Simulation summary

[GGA-PBEsol] spinel ZnCr2S4 [Fd-3m]: frequency of the highest optical mode at Γ with LO–TO splitting = 389 1/cm
[HSE06+D3] wurtzite GaN [No. 186]: frequency of the highest optical mode at Γ with LO–TO splitting = 772 1/cm; vs measured: zone-centre LO phonon = 743 cm⁻¹ (wurtzite, E1)
[HSE06] cubic Cs₂AgBiBr₆: frequency of the highest optical mode at Γ with LO–TO splitting = 171 1/cm
[BEEF-vdW] YBCO (Ba2YCu3O7) (remark: the same as without the splitting, since it is a metal in BEEF-vdW): frequency of the highest optical mode at Γ with LO–TO splitting = 542 1/cm
[revPBE] orthorhombic Al₂W₃O₁₂: frequency of the highest optical mode at Γ with LO–TO splitting = 1008 1/cm
[GGA-PBE] NiO [Fm-3m]: frequency of the highest optical mode at Γ with LO–TO splitting = 422 1/cm, wavenumber of the LO mode at the zone centre = 422 1/cm; vs measured: zone-centre LO phonon = 577 cm⁻¹ (298 K, neutron scattering)
[B3LYP] wolframite-type MgWO4 [P2/c]: frequency of the highest optical mode at Γ with LO–TO splitting = 921 1/cm
[r2SCANh] cubic BaF₂: frequency of the highest optical mode at Γ with LO–TO splitting = 344 1/cm, wavenumber of the LO mode at the zone centre = 344 1/cm; vs measured: zone-centre LO phonon = 326 cm⁻¹ (infrared absorption)
[r2SCAN+D4] CsCl-type TlCl: frequency of the highest optical mode at Γ with LO–TO splitting = 163 1/cm, wavenumber of the LO mode at the zone centre = 163 1/cm; vs measured: zone-centre LO phonon = 158 cm⁻¹ (infrared reflectivity oscillator fit)
[r2SCAN+U] scandium chromium oxide Sc₃CrO₆ [No. 148] (remark: with HSE06's ε∞): frequency of the highest optical mode at Γ with LO–TO splitting = 756 1/cm
[BLYP] Ba3V2O8 [R-3m]: frequency of the highest optical mode at Γ with LO–TO splitting = 888 1/cm
[r2SCANh] titanium indium carbide Ti₂InC [No. 194] (remark: the same as without the splitting, since it is a metal in r²SCANh): frequency of the highest optical mode at Γ with LO–TO splitting = 643 1/cm